Computed values

Task: estimate the LAK result for RbK2H2F in I4/mmm (+1.5% biaxial strain in the (001) plane).
Answer: E(ε) − E(0) 1.285 meV atom⁻¹ and average in-plane stress (σxx + σyy)/2 (tensile > 0) 0.775 GPa